Simulation summary

DFT (PBE) predicts that Na3BrI2 (P-3m1, No. 164) has a static ε_r of 7.9. DFT (r2SCAN) predicts that WTiO4 (P-4m2, No. 115) has a net magnetic moment μ of 0.05 μB/atom. DFT (PBEsol) gives Mg3PAs (Cmme, No. 67) an average volume per atom of 22.4 Å3/atom. DFT (PBE) gives Ca2MgF6 (P-3m1) a m_e* of 0.54 m₀. DFT (r2SCAN) gives KLaNb2O6 (P4/mmm, No. 123) (+5.4% [001]/[100] shear strain) a nearest-neighbor distance averaged over all atoms of 2.164 Å, a shortest center-to-vertex distance in the Nb coordination polyhedron of 1.987 Å and a longest Nb–neighbour distance in the first coordination sphere of 2.037 Å. DFT (r2SCAN) gives In2GaN3 (P3m1, No. 156) a cell length a of 3.420 Å, a unit cell dimension c of 8.430 Å, a calculated density of 6.638 g/cm³ and a nearest-neighbor distance averaged over all atoms of 2.050 Å. GFN1-xTB (tight binding) predicts that Ga5Al3P4As4 (Cm, No. 8) has an average volume per atom of 22.5 Å3/atom. LAK gives Ag5AuIn2 (C222, No. 21) (remark: doubtful: the k-mesh, or the interpolation on it, may be too coarse) a DOS near E_F (about ±0.2 eV) of 0.285 states/eV per atom. DFT (PBE) predicts that CoPtAl2 (P4/mmm) has an average volume per atom of 13.3 Å3/atom. DFT (PBEsol) predicts that NaZnP (P4/nmm, No. 129) has a minimum optical phonon frequency ω_min at the Γ point (imaginary modes negative) of 109.4 1/cm. GW (G0W0 from PBEsol) gives InGaSe2 (P-6m2) a computed band gap E_g of 1.16 eV. LAK gives CdZn4O5 (I-4m2, No. 119) (keeping the MgZn4O5 lattice) a m_e* of 0.19 m₀.